First-principles data

•In≡P2O dangling bond with an added F, near the HfO2/InP(001) interface with In termination, 1.0 Å into the InP from interface 2, the lower cation-terminated (001) face of InP against HfO2 by HISS (remark: one site in one model; the site was built around H, so may be tight; a lower structure may be missing; the passivant doesn't stay bonded at the defect; the defect moves or rebonds away from this site; its depth differs with its charge; not checked against measurements) -> energy released on binding a free F atom when EF lies at the top of the InP valence band 4.93 eV, binding energy with respect to free atomic fluorine for a mid-gap Fermi level in InP (positive means favourable) 4.08 eV
V_O + F near the interface of amorphous Al2O3 on single-layer WSe2, 1.7 Å into the amorphous Al2O3 from interface 1 by HSE06+D3(BJ) (remark: one site in one model; a lower structure may be missing; not checked against measurements) -> Eb relative to an isolated F atom (positive if bound), EF at the valence-band maximum of monolayer WSe2 6.59 eV